Relaxed structures from a DFT study of these cases:
- cleavage on the (111) plane of MgAl2O4 (Fd-3m)
- the (111) surface of MgAl2O4 (Fd-3m); a corrugated cut whose sides interlock by 0.65 Å, with Mg outermost on one side and O on the other

They can include metastable forms, forms that only their symmetry keeps from distorting, and reference structures, such as a clean host or a free molecule. Many lattices were held, and may come from another functional. Learned potentials proposed many of the starting structures, and made any amorphous part.

A slab (16 Al, 8 Mg and 32 O atoms), relaxed in r2SCAN with the first 15 atoms held:
56
Lattice="5.7114 0 0 2.8557 4.9462 0 0 0 31.8" pbc="T T F"
O 2.856 1.649 13.498
Al 1.428 0.824 14.474
Al 4.284 0.824 14.474
Al 2.856 3.297 14.474
O 0 0 15.45
O 2.856 0.179 15.577
O 1.583 2.384 15.577
O 4.129 2.384 15.577
Mg 5.711 3.297 16.223
Al 2.856 1.649 16.806
Mg 0 0 17.389
O 1.583 0.914 18.035
O 4.129 0.914 18.035
O 2.856 3.119 18.035
O 5.711 3.297 18.161
O 5.652 3.263 5.971
Al 5.701 3.291 7.614
Mg 2.857 1.649 7.958
O 4.409 2.546 8.695
O 7.007 2.548 8.679
O 5.71 4.794 8.679
O 8.566 4.946 8.879
Al 5.711 1.607 9.79
Al 4.247 4.142 9.79
Al 7.174 4.142 9.787
O 5.714 3.299 10.736
O 1.276 0.737 10.946
O 4.435 0.737 10.947
O 2.855 3.473 10.947
Mg 2.856 1.649 11.551
Al -0.001 0 12.141
Mg 5.712 3.298 12.677
O 5.711 1.477 13.393
O 4.135 4.208 13.393
O 7.288 4.207 13.394
Al 2.851 0.004 19.113
Al 1.429 2.467 19.113
Al 4.278 2.47 19.125
O 2.844 1.642 20.121
O 5.722 1.827 20.233
O 4.443 4.042 20.233
O 6.981 4.031 20.26
Mg 8.563 4.944 20.853
Al 5.714 3.299 21.43
Mg 2.712 1.566 22.06
O 4.34 2.506 22.526
O 0.058 0.033 22.825
O 6.889 2.527 22.77
O 5.633 4.702 22.77
Al 5.483 1.629 23.636
Al 4.152 3.934 23.636
Al 7.034 4.061 24.037
O 4.38 0.767 24.8
O 5.508 3.18 24.799
O 2.854 3.409 24.8
Mg 4.001 2.31 25.812

A slab (16 Al, 8 Mg and 32 O atoms), relaxed in r2SCAN with the first 14 atoms held:
56
Lattice="5.7114 0 0 2.8557 4.9462 0 0 0 33" pbc="T T F"
Al 1.428 0.824 14.474
Al 4.284 0.824 14.474
Al 2.856 3.297 14.474
O 0 0 15.45
O 2.856 0.179 15.577
O 1.583 2.384 15.577
O 4.129 2.384 15.577
Mg 5.711 3.297 16.223
Al 2.856 1.649 16.806
Mg 0 0 17.389
O 1.583 0.914 18.035
O 4.129 0.914 18.035
O 2.856 3.119 18.035
O 5.711 3.297 18.161
O 6.412 3.702 6.252
Mg 7.833 4.522 7.156
Al 5.724 3.305 7.758
O 4.427 2.556 8.666
O 0.007 0.004 8.834
O 7.005 2.589 8.801
O 5.744 4.772 8.801
Al 5.712 1.643 9.806
Al 4.278 4.125 9.806
Al 7.121 4.111 9.905
O 5.672 3.275 10.84
O 1.255 0.724 10.95
O 4.454 0.727 10.96
O 2.856 3.493 10.96
Mg 2.852 1.646 11.479
Al 0.011 0.006 12.149
Mg 5.706 3.294 12.741
O 5.713 1.474 13.418
O 4.134 4.211 13.418
O 7.29 4.209 13.412
O 2.856 1.649 13.502
Al 2.851 0.005 19.102
Al 1.43 2.466 19.102
Al 4.278 2.47 19.114
O 2.845 1.643 20.12
O 5.724 1.829 20.237
O 4.446 4.043 20.237
O 6.981 4.031 20.264
Mg 8.564 4.944 20.838
Al 5.715 3.3 21.418
Mg 2.711 1.565 22.047
O 4.34 2.506 22.53
O 0.055 0.032 22.822
O 6.892 2.528 22.776
O 5.635 4.705 22.776
Al 5.486 1.629 23.627
Al 4.154 3.937 23.627
Al 7.037 4.063 24.026
O 4.39 0.766 24.804
O 5.514 3.183 24.804
O 2.858 3.419 24.804
Mg 4.01 2.315 25.789

A slab (16 Al, 8 Mg and 32 O atoms), relaxed in r2SCAN with the first 15 atoms held:
56
Lattice="5.7114 0 0 2.8557 4.9462 0 0 0 31.9" pbc="T T F"
O 2.856 1.649 13.624
Al 1.428 0.824 14.6
Al 4.284 0.824 14.6
Al 2.856 3.297 14.6
O 0 0 15.577
O 2.856 0.179 15.703
O 1.583 2.384 15.703
O 4.129 2.384 15.703
Mg 5.711 3.297 16.349
Al 2.856 1.649 16.932
Mg 0 0 17.515
O 1.583 0.914 18.161
O 4.129 0.914 18.161
O 2.856 3.119 18.161
O 5.711 3.297 18.288
O 2.856 1.649 6.108
Al 5.711 3.297 7.796
Mg 2.856 1.649 7.95
O 4.424 2.554 8.797
O 6.999 2.554 8.797
O 5.711 4.784 8.797
O 0 0 9.007
Al 5.711 1.602 9.917
Al 4.243 4.145 9.917
Al 7.179 4.145 9.917
O 5.711 3.297 10.864
O 1.278 0.738 11.069
O 4.434 0.738 11.069
O 2.856 3.471 11.069
Mg 2.856 1.649 11.677
Al 0 0 12.269
Mg 5.711 3.297 12.805
O 5.711 1.476 13.515
O 4.134 4.208 13.515
O 7.288 4.208 13.515
Al 2.856 0.001 19.251
Al 1.429 2.473 19.251
Al 4.283 2.473 19.251
O 2.856 1.649 20.272
O 5.711 1.839 20.359
O 4.449 4.027 20.359
O 6.974 4.027 20.359
Mg 0 0 20.864
Al 5.711 3.297 21.582
Mg 2.856 1.649 22.251
O 0 0 22.774
O 4.483 2.589 22.855
O 6.939 2.589 22.855
O 5.711 4.715 22.855
Al 5.711 1.511 23.837
Al 4.164 4.191 23.837
Al 7.258 4.191 23.837
O 1.339 0.773 24.819
O 4.373 0.773 24.819
O 2.856 3.401 24.819
Mg 2.856 1.649 25.446

A slab (16 Al, 8 Mg and 32 O atoms), relaxed in r2SCAN with the first 14 atoms held:
56
Lattice="5.7114 0 0 2.8557 4.9462 0 0 0 30.6" pbc="T T F"
Al 1.428 0.824 13.245
Al 4.284 0.824 13.245
Al 2.856 3.297 13.245
O 0 0 14.221
O 2.856 0.179 14.348
O 1.583 2.384 14.348
O 4.129 2.384 14.348
Mg 5.711 3.297 14.994
Al 2.856 1.649 15.577
Mg 0 0 16.16
O 1.583 0.914 16.806
O 4.129 0.914 16.806
O 2.856 3.119 16.806
O 5.711 3.297 16.932
Al 5.711 3.297 6.343
Mg 2.856 1.649 6.849
O 4.428 2.556 7.409
O 6.995 2.556 7.409
O 5.711 4.78 7.409
O 0 0 7.607
Al 5.711 1.601 8.561
Al 4.242 4.146 8.561
Al 7.181 4.146 8.561
O 5.711 3.297 9.477
O 1.285 0.742 9.665
O 4.426 0.742 9.665
O 2.856 3.462 9.665
Mg 2.856 1.649 10.356
Al 0 0 10.925
Mg 5.711 3.297 11.468
O 5.711 1.47 12.11
O 4.129 4.211 12.11
O 7.294 4.211 12.11
O 2.856 1.649 12.262
Al 4.285 2.474 17.932
Al 7.138 2.474 17.932
Al 5.711 4.945 17.932
O 2.856 1.649 18.889
O 5.711 1.823 19.002
O 4.435 4.035 19.002
O 6.988 4.035 19.002
Mg 0 0 19.693
Al 5.711 3.297 20.266
Mg 2.856 1.649 20.859
O 4.444 2.566 21.447
O 6.979 2.566 21.447
O 5.711 4.761 21.447
O 0 0 21.603
Al 5.711 1.635 22.63
Al 4.272 4.129 22.63
Al 7.151 4.129 22.63
O 5.711 3.297 23.5
O 1.333 0.77 23.592
O 4.378 0.77 23.592
O 2.856 3.407 23.592
Mg 2.856 1.649 24.234

A slab (16 Al, 8 Mg and 32 O atoms, net moment 0.6 μB), relaxed in r2SCAN with the first 15 atoms held:
56
Lattice="5.7114 0 0 2.8557 4.9462 0 0 0 31.8" pbc="T T F"
O 2.856 1.649 13.498
Al 1.428 0.824 14.474
Al 4.284 0.824 14.474
Al 2.856 3.297 14.474
O 0 0 15.45
O 2.856 0.179 15.577
O 1.583 2.384 15.577
O 4.129 2.384 15.577
Mg 5.711 3.297 16.223
Al 2.856 1.649 16.806
Mg 0 0 17.389
O 1.583 0.914 18.035
O 4.129 0.914 18.035
O 2.856 3.119 18.035
O 5.711 3.297 18.161
O 5.622 3.246 5.97
Al 5.693 3.287 7.618
Mg 2.861 1.652 7.967
O 4.409 2.545 8.701
O 7.004 2.546 8.67
O 5.707 4.792 8.67
O 8.565 4.945 8.875
Al 5.71 1.605 9.794
Al 4.245 4.142 9.794
Al 7.175 4.142 9.787
O 5.716 3.3 10.734
O 1.277 0.737 10.942
O 4.433 0.736 10.943
O 2.854 3.471 10.943
Mg 2.856 1.649 11.556
Al 8.565 4.945 12.143
Mg 5.712 3.298 12.679
O 5.711 1.476 13.387
O 4.134 4.208 13.387
O 7.288 4.208 13.388
Al 2.851 0.004 19.118
Al 1.428 2.467 19.118
Al 4.278 2.47 19.131
O 2.843 1.642 20.122
O 5.722 1.826 20.232
O 4.443 4.042 20.232
O 6.982 4.031 20.26
Mg 8.563 4.944 20.862
Al 5.715 3.299 21.437
Mg 2.709 1.564 22.067
O 4.338 2.505 22.52
O 0.063 0.036 22.828
O 6.885 2.526 22.769
O 5.63 4.7 22.769
Al 5.475 1.629 23.639
Al 4.149 3.927 23.639
Al 7.031 4.059 24.046
O 4.372 0.77 24.795
O 5.504 3.178 24.796
O 2.853 3.402 24.795
Mg 3.994 2.306 25.839

A slab (16 Al, 8 Mg and 32 O atoms, net moment 2 μB), relaxed in r2SCAN with the first 14 atoms held:
56
Lattice="5.7114 0 0 2.8557 4.9462 0 0 0 30.6" pbc="T T F"
Al 1.428 0.824 13.245
Al 4.284 0.824 13.245
Al 2.856 3.297 13.245
O 0 0 14.221
O 2.856 0.179 14.348
O 1.583 2.384 14.348
O 4.129 2.384 14.348
Mg 5.711 3.297 14.994
Al 2.856 1.649 15.577
Mg 0 0 16.16
O 1.583 0.914 16.806
O 4.129 0.914 16.806
O 2.856 3.119 16.806
O 5.711 3.297 16.932
Al 5.711 3.297 6.345
Mg 2.856 1.649 6.875
O 4.429 2.557 7.403
O 6.993 2.557 7.403
O 5.711 4.778 7.403
O 0 0 7.602
Al 5.711 1.601 8.56
Al 4.242 4.146 8.56
Al 7.18 4.146 8.56
O 5.711 3.297 9.474
O 1.287 0.743 9.658
O 4.424 0.743 9.658
O 2.856 3.46 9.658
Mg 2.856 1.649 10.359
Al 0 0 10.926
Mg 5.711 3.297 11.471
O 5.711 1.469 12.103
O 4.128 4.212 12.103
O 7.295 4.212 12.103
O 2.856 1.649 12.26
Al 4.286 2.474 17.937
Al 7.137 2.474 17.937
Al 5.711 4.944 17.937
O 2.856 1.649 18.886
O 5.711 1.822 19.002
O 4.434 4.035 19.002
O 6.989 4.035 19.002
Mg 0 0 19.704
Al 5.711 3.297 20.274
Mg 2.856 1.649 20.854
O 4.44 2.563 21.449
O 6.983 2.563 21.449
O 5.711 4.766 21.449
O 0 0 21.615
Al 5.711 1.648 22.624
Al 4.283 4.122 22.624
Al 7.14 4.122 22.624
O 5.711 3.297 23.508
O 1.329 0.767 23.603
O 4.382 0.767 23.603
O 2.856 3.412 23.603
Mg 2.856 1.649 24.246

A slab (16 Al, 8 Mg and 32 O atoms, net moment 0.2 μB), relaxed in r2SCAN with the first 15 atoms held:
56
Lattice="5.7114 0 0 2.8557 4.9462 0 0 0 31.9" pbc="T T F"
O 2.856 1.649 13.624
Al 1.428 0.824 14.6
Al 4.284 0.824 14.6
Al 2.856 3.297 14.6
O 0 0 15.577
O 2.856 0.179 15.703
O 1.583 2.384 15.703
O 4.129 2.384 15.703
Mg 5.711 3.297 16.349
Al 2.856 1.649 16.932
Mg 0 0 17.515
O 1.583 0.914 18.161
O 4.129 0.914 18.161
O 2.856 3.119 18.161
O 5.711 3.297 18.288
O 5.711 4.873 6.609
Al 5.711 3.649 7.795
Mg 2.856 1.512 7.895
O 4.424 2.644 8.648
O 6.998 2.644 8.648
O 5.711 0.034 9.011
O 5.711 4.912 9.107
Al 5.711 1.649 9.836
Al 4.234 4.17 9.955
Al 7.189 4.17 9.955
O 5.711 3.231 10.858
O 1.259 0.751 11.102
O 4.453 0.751 11.102
O 2.856 3.472 11.069
Mg 2.856 1.641 11.657
Al 5.711 0.031 12.271
Mg 5.711 3.288 12.794
O 5.711 1.485 13.548
O 4.137 4.208 13.526
O 7.286 4.208 13.526
Al 2.856 0.002 19.237
Al 1.43 2.472 19.237
Al 4.282 2.472 19.237
O 2.856 1.649 20.271
O 5.711 1.841 20.361
O 4.451 4.025 20.362
O 6.972 4.025 20.362
Mg 0 0 20.839
Al 5.711 3.297 21.566
Mg 2.856 1.648 22.232
O 2.856 4.945 22.758
O 4.484 2.588 22.86
O 6.939 2.588 22.86
O 5.711 4.714 22.861
Al 5.711 1.505 23.819
Al 4.16 4.192 23.819
Al 7.263 4.192 23.819
O 1.334 0.769 24.813
O 4.378 0.769 24.813
O 2.856 3.405 24.813
Mg 2.856 1.648 25.418

A slab (16 Al, 8 Mg and 32 O atoms, net moment 0.2 μB), relaxed in r2SCAN with the first 15 atoms held:
56
Lattice="5.7114 0 0 2.8557 4.9462 0 0 0 31.8" pbc="T T F"
O 2.856 1.649 13.498
Al 1.428 0.824 14.474
Al 4.284 0.824 14.474
Al 2.856 3.297 14.474
O 0 0 15.45
O 2.856 0.179 15.577
O 1.583 2.384 15.577
O 4.129 2.384 15.577
Mg 5.711 3.297 16.223
Al 2.856 1.649 16.806
Mg 0 0 17.389
O 1.583 0.914 18.035
O 4.129 0.914 18.035
O 2.856 3.119 18.035
O 5.711 3.297 18.161
O 7.07 2.513 6.483
Al 6.011 3.126 7.67
Mg 2.734 1.72 7.773
O 4.498 2.513 8.521
O 5.784 4.742 8.521
O 2.881 4.933 8.886
O 7.105 2.494 8.98
Al 4.279 4.125 9.712
Al 5.724 1.585 9.832
Al 7.202 4.144 9.831
O 5.651 3.334 10.733
O 4.432 0.74 10.943
O 1.277 0.717 10.974
O 2.874 3.482 10.974
Mg 2.846 1.655 11.534
Al 2.881 4.932 12.147
Mg 5.702 3.303 12.671
O 5.712 1.478 13.397
O 4.141 4.205 13.419
O 7.287 4.207 13.398
Al 2.851 0.004 19.105
Al 1.43 2.466 19.105
Al 4.278 2.469 19.116
O 2.845 1.641 20.119
O 5.724 1.827 20.235
O 4.446 4.041 20.235
O 6.982 4.029 20.262
Mg 8.564 4.942 20.841
Al 5.716 3.297 21.421
Mg 2.713 1.562 22.048
O 4.341 2.501 22.527
O 0.055 0.027 22.822
O 6.893 2.523 22.772
O 5.635 4.701 22.773
Al 5.487 1.625 23.628
Al 4.155 3.931 23.627
Al 7.038 4.058 24.027
O 4.39 0.762 24.802
O 5.513 3.178 24.801
O 2.859 3.411 24.801
Mg 4.009 2.309 25.794
